Cu8Sn [I4/mmm, No. 139], (110) surface by BEEF-vdW, on RPBE's structures (remark: relaxed again to a volume 8% larger than its try's) => adsorption energy ΔE_H calculated with the BEEF-vdW functional 0.09 eV
Al4C2SeS [I-4, No. 82] by the study of doping limits (r2SCAN, against HSE06's band edges) => EC − EF at the n-type doping limit -0.85 eV, VBM-referenced Fermi energy at the hole-doping limit 1.14 eV
LaScNiP2 [P6_3mc, No. 186], (0001) surface, without spin polarization by r2SCAN => surface energy per unit area 1.64 J m⁻²
Ti2GaSb3 [P-4m2, No. 115] by r2SCAN (remark: with spin-orbit coupling) => formation energy ΔEcp relative to the most competing phases 41 meV/atom
tr3-CaSi2 by r2SCAN => elastic shear modulus 51 GPa, modulus of elasticity in tension 121 GPa
SrBe(AsO4)F [Cc, No. 9], (010) surface by r2SCAN+rVV10 (remark: a learned potential puts a cut that couldn't be used 0.27 J/m² lower) => electron affinity χ from a semilocal functional 4.18 eV, ionisation potential from a semi-local functional 9.41 eV
Bi2Mn13Ga4Si2O28 [C2/m, No. 12] by r2SCAN+U => density ρ 5.38 g/cm3, formation energy ΔEcp relative to the most competing phases 66 meV/atom
NiSeO4 [Cmcm] by r2SCAN+U+rVV10, with faces that a learned potential relaxed and DFT didn't => E_f (5 nm NP, from slabs relaxed by MLIP, not DFT) -0.899 eV atom⁻¹
Nb10C7 [C2/m, No. 12], (130) surface by LDA => workfunction 3.60 eV
La5Au2As [Pbam, No. 55], (100) surface by r2SCAN+rVV10 => surface energy per unit area 0.78 J m⁻²
LaMoO5 [P2_1/c, No. 14] by r2SCAN => elastic shear modulus 18 GPa, modulus of elasticity in tension 49 GPa
ZnIn2SnAs4 [I-42m, No. 121] by r2SCAN+rVV10 => elongation ratio of the Wulff shape 1.05, ECS flatness 1, fractional area of the dominant set of symmetry-equivalent faces on the Wulff polyhedron 52 %, area-weighted mean surface energy from the Wulff construction 0.767 J m⁻², formation energy of a 5 nm nanoparticle -0.136 eV atom⁻¹, equilibrium crystal shape (ECS) sphericity Ψ 0.94
Er2FeGa8 [P4/mmm, No. 123], interstitial nitrogen (N_i) by r2SCAN (remark: 4f moments left out) => N binding energy (one added atom) -0.46 eV, volume change on inserting one N atom 10.4 Å³, change in total cell magnetisation on addition of one nitrogen atom 0.00 μB
HgP [R-3m, No. 166] by rev-vdW-DF2 => density ρ 8.12 g/cm3
YAg8Ga7O16 [P1, No. 1], (10-2) surface by r2SCAN => surface energy per unit area 0.97 J m⁻²
HfZrSeS5 [Pm] by r2SCAN => clamped-ion permittivity ε∞ computed with the r2SCAN functional 6.93
Ti5Rh6Al [Immm] by r2SCAN => cell volume per atom 14.5 Å^3/atom
Nb48InSi15 [P1, No. 1], (010) surface by r2SCAN => surface energy per unit area 2.42 J m⁻²
Sc5Al [Cmmm] by r2SCAN => ΔEf -0.14 eV atom⁻¹
CoSb3 [Im-3] by r2SCAN+rVV10 => net spin moment 0.00 Bohr magnetons per atom
pseudowollastonite-type SrGeO3 [C2/c] by r2SCAN => density ρ 4.33 g/cm3, formation energy ΔEcp relative to the most competing phases -35 meV/atom, atomisation energy per atom 5.36 eV atom⁻¹; vs measured: SrGeO3 (triclinic, P-1): density 4.47 g/cm³ (direct density measurement)
zinc-blende GaSb, (110) surface by r2SCAN+rVV10 => ionisation potential from a semi-local functional 4.65 eV, electron affinity χ from a semilocal functional 4.13 eV; vs measured: ionisation energy 4.76 eV (single crystal, (110) face, photoelectric threshold), electron affinity 4.06 eV (single crystal, (110) face, photoelectric threshold minus gap)
Sm2Rh3Zn [R-3m, No. 166] by r2SCAN (remark: 4f moments left out) => net spin moment 0.00 Bohr magnetons per atom
LiMn2I6 [C2/m, No. 12], face: (0 0 1) by a learned potential, on slabs that it relaxed and DFT didn't => average surface energy of the equilibrium crystal shape from slabs relaxed with a machine-learned potential rather than DFT 0.13 J m⁻², percentage area of the dominant form in the equilibrium habit, from slabs optimised with a machine-learned interatomic potential and not DFT 39 %, flatness of the Wulff construction from slabs optimized with a machine-learned interatomic potential and not with DFT 1.13, equilibrium crystal shape (ECS) elongation from MLFF-relaxed slabs without DFT relaxation 1.03, equilibrium morphology sphericity (slabs optimised by ML potential, not by DFT) 0.92, Wulff area fraction of {001} from slabs relaxed with a machine-learned potential and not with DFT 0.00 %
LiSn4Se5 [I4/m] by r2SCAN => cell volume per atom 25.4 Å^3/atom
AgPd3S4 [P4_2/m, No. 84] by r2SCAN+rVV10 => cell volume per atom 18.1 Å^3/atom
GdZrSb [I4/mmm, No. 139] by r2SCAN => elastic shear modulus 36 GPa, modulus of elasticity in tension 95 GPa
MnCo3 [Pm-3m, No. 221] by r2SCAN => ΔEf 0.03 eV atom⁻¹
rock-salt ZrC, (100) surface by RPBE (remark: on (100), next to C and Zr) => Ea(H2(g) dissociative adsorption, RPBE) 0.74 eV, DFT-RPBE transition state energy for dissociative chemisorption of H2 0.74 eV, RPBE dissociative adsorption energy of H2 (adjacent fragments) 0.59 eV
Li3CuF6 [R-3, No. 148] by r2SCAN+U+rVV10 => density ρ 3.36 g/cm3, formation energy ΔEcp relative to the most competing phases 12 meV/atom
K2GeAs2 [Ibam, No. 72] by r2SCAN => density ρ 3.23 g/cm3, formation energy ΔEcp relative to the most competing phases -30 meV/atom, atomisation energy per atom 2.78 eV atom⁻¹
Ge3TeSe2 [P3m1, No. 156] by r2SCAN => clamped-ion permittivity ε∞ computed with the r2SCAN functional 28.99